{"formula": "zirconium mononitride", "sg": "P-62m, hexagonal", "case": "keeping the ZrO lattice", "measured": "unstrained ZrN (phase not stated): band gap = 0 eV (metallic, no gap)", "xc": "GGA-PBEsol", "calculated bandgap energy [eV]": 0.00}
{"formula": "In2Ga2PSb3", "sg": "P3m1, trigonal", "xc": "PET-MAD-S 1.6 (machine-learned potential)", "remark": "without LO-TO splitting", "maximum zone-center phonon frequency (no LO-TO splitting) [cm-1]": 313}
{"formula": "ordered Sc0.75Al0.25N", "sg": "Pm-3m, cubic", "case": "at 20 gigapascals", "xc": "HSE06", "calculated bandgap energy [eV]": 1.27}
{"formula": "WSi2C3", "sg": "Imm2", "case": "+0.75% uniaxial strain along [001]", "xc": "PET-OMat-S (machine-learned potential)", "lowest zone-center optical phonon frequency (negative if imaginary) [cm-1]": 147.0}
{"formula": "BaSr2NiO4", "sg": "C2/c, monoclinic", "xc": "r²SCAN", "remark": "doubtful", "directionally averaged hole effective mass (harmonic mean) [m₀]": 5.750}
{"formula": "AuSnSb", "sg": "F-43m, cubic", "xc": "LDA (VWN)", "remark": "doubtful", "density of states within about 0.4 eV of the Fermi energy [states/eV per atom]": 0.353}
{"formula": "orthorhombic Sb2Se3", "sg": "Pnma", "case": "-3% biaxial strain in the (100) plane", "xc": "r2SCAN+D3(BJ)", "total energy per atom referenced to zero strain [meV atom⁻¹]": 12.01, "average of the two in-plane principal stresses (tension taken as positive) [GPa]": -2.330}
{"formula": "WRe2S5Te", "sg": "Cm, monoclinic", "xc": "LDA", "volume per atom [A^3/atom]": 18.5}